- ScPt2Zn3 (space group P6/mmm, no. 191), titanium dopant on a scandium site, 1/6 substitution: HSE06 (remark: doubtful) net spin magnetisation per cell 0.647 μB
- NaNiAsO4 (space group P-1), neutral As vacancy, 42-atom cell: r²SCAN net spin magnetisation per cell 13 μB, maximum atom-resolved spin moment 1.722 μB
- Mg2SiO4 (space group P-3m1), Rh substituting for Mg (site 1 of 2), 1 in 12: PBEsol+SOC net spin magnetisation per cell 1.009 μB, maximum atom-resolved spin moment 0.823 μB, largest orbital moment magnitude on any atom 0.011 μB
- Cu3N (space group Pm-3m), Si substituting for N, 11.1% Si: r²SCAN+D3(BJ) net spin magnetisation per cell 1 μB, maximum atom-resolved spin moment 0.106 μB
- tetragonal zircon BiVO4 (space group I4_1/amd, no. 141), tungsten dopant on a vanadium site, 25% W substitution: LDA+U net spin magnetisation per cell 1 μB, maximum atom-resolved spin moment 0.440 μB
- CoB2O4 (space group C2/c, no. 15), antimony dopant on a cobalt site, 12.5% Sb substitution: r²SCAN (remark: not the ground state) net spin magnetisation per cell 20 μB, maximum atom-resolved spin moment 2.658 μB
- ZnTe (space group F-43m), Hf substituting for Zn, 6.25% Hf: PBEsol net spin magnetisation per cell 1.926 μB, maximum atom-resolved spin moment 0.845 μB
- KF (space group Pm-3m, no. 221), oxygen dopant on a fluorine site, 1/16 substitution: r²SCAN net spin magnetisation per cell 0.999 μB, maximum atom-resolved spin moment 0.753 μB
- TiSiC2 (space group P-4m2, no. 115), neutral vacancy on the silicon sublattice, 32 atoms/cell: optB88-vdW (remark: doubtful: the moment doesn't fit the electron count, so bands are partly filled on this k-mesh) net spin magnetisation per cell 2.36 μB, maximum atom-resolved spin moment 0.298 μB
- GeBi4Te7 (space group P-3m1, no. 164), titanium dopant on a germanium site, 1/4 substitution: rVV10 (remark: doubtful: the moment doesn't fit the electron count, so bands are partly filled on this k-mesh) net spin magnetisation per cell 1.733 μB, maximum atom-resolved spin moment 1.278 μB
- ZrVO4F (space group C2/m, no. 12), hafnium dopant on a vanadium site, 1/4 substitution: r²SCAN+rVV10 net spin magnetisation per cell 1 μB, maximum atom-resolved spin moment 0.410 μB
- RbInBiH (space group R3m, no. 160), neutral vacancy on the bismuth sublattice, 32 atoms/cell: HSE06 (remark: doubtful) net spin magnetisation per cell 0.500 μB, maximum atom-resolved spin moment 0.036 μB